First-principles data

HSE06 run on MgCdSSe [Cm, #8] finished: formation energy per atom = -1.13 eV per atom
HSE06 run on TaP2 [C2/m] finished: formation energy per atom = -0.82 eV per atom
r²SCAN run on Al2Lu5YO2 [I4/mmm, #139] finished: formation energy per atom = -1.43 eV per atom
PBEsol run on TaTi2ZrN4 [R3m, #160] finished: formation energy per atom = -1.70 eV per atom
r²SCAN run on In2Ga3As4Sb [I-4m2] finished: formation energy per atom = -0.35 eV per atom
MS2 run on AlVTiN [P-6m2, #187] finished: formation energy per atom = -1.02 eV per atom
PET-OMAD-S (machine-learned potential) run on BAlNP [Pmc2_1, #26] finished: formation energy per atom = -0.43 eV per atom
r²SCAN run on WKRb2S4 [I-42m, #121] finished: formation energy per atom = -1.14 eV per atom